Simulation summary

Formula, Symmetry, Method, Elastic stiffness coefficient c33 [GPa], Elastic stiffness coefficient c44 [GPa], Isotropic Poisson ratio (VRH), Polycrystalline longitudinal sound velocity [km s⁻¹], Transverse elastic wave velocity in the polycrystal [km s⁻¹], Debye temperature from elastic constants [K]
BaAuZn2Ga, "I4mm, tetragonal", GGA-PBEsol, 84.28, 24.80, 0.394, 3.153, 1.319, 159.8
Mn6O, "P-31m, trigonal", GGA-PBEsol, 491.1, 154.1, 0.321, 7.500, 3.848, 599.8